First-principles data

formula  space group  system  theory  result
(10-10)-oriented RhCu5 surface  R32  film thickness 7.6 Å  r2SCAN+SOC  WF 4.5 eV
Mg2GeSiO6  P2_1/c  -  MS0  hole effective mass (harmonic mean over directions) 1.580 m_0